First-principles data

(010) ordered Cd0.4Zn0.6S surface (Cm, monoclinic), 3.9 Å film by hybrid DFT (HSE06) => mean NN distance 2.301 angstrom, slab thickness between the outermost nuclei 2.638 angstrom, shortest nearest-neighbor distance 2.255 angstrom
Ta2NbCN2 (P3m1, trigonal) by PET-OMat-S (machine-learned potential) => bulk modulus B0 312 GPa
ordered W0.5Mo0.5Se2 (P-6m2, hexagonal), Fe substitutional on W (FeW), 1 in 4 by r²SCAN+rVV10 => a-axis lattice constant 3.314 angstrom, c 13.02 angstrom, ⟨d⟩ from the doped site to its 6 NNs 2.476 angstrom, relative change in volume per atom -0.148 %
Sc3Ru2Co intermetallic (Cmmm, orthorhombic), (010) surface plane, 6.6 Å film by DFT (r2SCAN) => work function 4.3 eV
RbClF (I4/mmm, tetragonal), neutral missing Rb atom (VRb), 30-atom cell by DFT (r2SCAN) => net spin magnetization integrated over the cell 1 Bohr magnetons, maximum atom-resolved spin moment 0.074 Bohr magnetons
cadmium mercury zinc sulfide Cd3Hg2ZnS6 (P3m1, trigonal), neutral missing Cd atom (VCd) (site 3 of 3), 48-atom cell by DFT (PBEsol) => calculated width of the largest electronic gap close to EF 0.492 eV, calculated energy gap between occupied and unoccupied states 0.000 eV
CaNi4Ga6 intermetallic (P-6m2, hexagonal) by PET-OMat-S (machine-learned potential) => average volume per atom 15 Å³ per atom
InGa7P6Sb2 (Pm, monoclinic) by evGW@r²SCAN => calculated width of the largest electronic gap close to EF 1.176 eV, calculated energy gap between occupied and unoccupied states 1.176 eV
SrAgCu2 (R3m) by DFT (PBEsol) => enthalpy of formation -0.1 eV atom⁻¹
iridium platinum telluride IrPtTe6 (R-3, rhombohedral), (10-10) surface plane, 9.4 Å film by DFT (PBEsol) => average DOS within approximately ±0.2 eV of the Fermi level 0.516 states/eV per atom
ordered Si0.5Ge0.5 (Pmma, orthorhombic) by PET-OMAD-S (machine-learned potential) => average volume per atom 21 Å³ per atom
La2Fe2GeSi (P4mm, tetragonal), neutral Ge antisite on the Si site (GeSi), 24-atom cell, from the pure elements by hybrid DFT (HSE06) (remark: doubtful: it includes the strain energy of another functional's geometry) => formation energy E_f 0.3 eV